Computed values

[r2SCAN+rVV10] La6SiSe2S3 (space group C2/m, No. 12): imaginary part of the interband dielectric function at 0.5 eV = 49, imaginary part of the interband dielectric function at 0.75 eV = 12, imaginary part of the interband dielectric function at 1 eV = 5.3, imaginary part of the interband dielectric function at 1.25 eV = 3.8, imaginary part of the interband dielectric function at 1.5 eV = 4.3, imaginary part of the interband dielectric function at 2 eV = 5.2
[r2SCAN+rVV10 shifted to the HSE06 gap] Ho3PmLi4Te8 (space group R-3m, No. 166): refractive index perpendicular to the c axis at 589 nm = 3.28, refractive index at 589 nm for light polarized along c = 3.00
[r²SCAN] RuV2Hf2 (space group I4/mmm, No. 139): magnitude of the V quadrupole coupling constant = 2.74 MHz, position of the highest-frequency peak in the vanadium NQR spectrum = 0.574 MHz, main component Vzz of the EFG tensor at Ru = -2.43 ×10²¹ V/m², asymmetry parameter of the electric field gradient at Ru = 0.31, magnitude of the Ru quadrupole coupling constant = 27.0 MHz, position of the highest-frequency peak in the ruthenium NQR spectrum = 7.95 MHz
[r²SCAN] Sn2GaMg4 (space group I4/mmm, No. 139): Ga 4s partial density of states at the Fermi level per eV per Ga atom = 0.031, Ga 4p partial density of states at the Fermi level per eV per Ga atom = 0.31, Sn 5s partial density of states at the Fermi level per eV per Sn atom = 0.044, Sn 5p partial density of states at the Fermi level per eV per Sn atom = 0.39